{"formula": "dissociation of adsorbed CH3C(C)C(CH3)CO into adsorbed CH2C(C)C(CH3)CO and H on Ru(10-15)", "xc": "optB88-vdW//rev-vdW-DF2", "remark": "the same calculation in rev-vdW-DF2 missed its lab check", "reaction barrier measured from the adsorbed reactant [eV]": 0.21}